monoclinic As2Te3, nickel-on-arsenic substitution (Ni_As), at the 4i position with 6 Te nearest neighbours at 2.88 Å on average by DD-RSH-CAM (remark: this charge state isn't settled) → nearest-neighbor Ni-Te distance (charge state -1) 2.75 angstrom, Δr(Ni) from the lattice site, q = -1 0.12 angstrom